We ran HSE06 on VPt$_{3}$ (#59) and found that its density of states within about 0.2 eV of the Fermi energy is 0.433 states/eV per atom.

When LaCuGe (P-6m2) (+1.5% biaxial strain in the (0001) plane, other dimensions held) is calculated with PBEsol, the density of states within about 0.2 eV of the Fermi energy is 0.644 states/eV per atom, the mean magnitude of the group velocity on the Fermi surface is 2.738 10⁵ m/s, the strain energy is 6.184 meV/atom and the average in-plane stress (tensile positive) is 3.201 GPa.

When RuI3 (R-3) is calculated with PBEsol+SOC, the density of states within about 0.2 eV of the Fermi energy is 1.117 states/eV per atom.

When Ga$_{5}$As$_{2}$Sb$_{3}$ (#166) is calculated with PBEsol, the density of states within about 0.2 eV of the Fermi energy is 0.492 states/eV per atom.

When VRh$_{7}$ (#187) is calculated with r2SCAN+rVV10, the density of states within about 0.2 eV of the Fermi energy is 1.123 states/eV per atom.

When LaCoSb (#109) (on the lattice of LaCoAs) is calculated with PBEsol, the density of states within about 0.2 eV of the Fermi energy is 0.922 states/eV per atom.

When VW$_{2}$Si$_{6}$ (#71) (+1.6% uniaxial strain along [100]) is calculated with r2SCAN, the density of states within about 0.2 eV of the Fermi energy is 0.280 states/eV per atom, the strain energy is 2.823 meV/atom and the uniaxial tensile stress (negative in compression) is 4.458 GPa.

We ran MS-PBEl on MoCo$_{4}$Al$_{5}$ (#123) (-1% biaxial strain in the (100) plane) and found that its density of states within about 0.2 eV of the Fermi energy is 0.564 states/eV per atom.

When Au4AgPd (C2/m) is calculated with r2SCAN, the density of states within about 0.2 eV of the Fermi energy is 0.301 states/eV per atom.

We ran HSE06 on Sc$_{2}$FeIn$_{4}$Sn$_{2}$ (#139) and found that its density of states within about 0.2 eV of the Fermi energy is 0.320 states/eV per atom.

We ran r2SCAN on ZrPdAuTl (#216) and found that its density of states within about 0.2 eV of the Fermi energy is 0.401 states/eV per atom, its mean magnitude of the group velocity on the Fermi surface is 6.550 10⁵ m/s, its Hill shear modulus is 16.61 GPa, its Young's modulus (Voigt–Reuss–Hill average) is 47.89 GPa, its C$_{11}$ is 137.1 GPa and its C$_{12}$ is 136.6 GPa.

When ScMnNi$_{4}$ (#216) is calculated with r2SCAN, the density of states within about 0.2 eV of the Fermi energy is 0.719 states/eV per atom, the spin polarization near the Fermi level is -64.07 % and the maximum site-projected spin moment is 4.013 μ_B.